Calculations on a neutral N vacancy (site 2 of 2) in beta-Si3N4 [P63/m] (28-atom cell) with DFT (PBE) (remark: doubtful) yield a net spin moment of the cell of 0.500 μB and a largest spin moment on one atom of 0.035 μB. With PET-OMat-S (machine-learned potential), we obtain for Sr4H4BrCl3 [I4mm] an energy of formation of -1.61 eV per atom.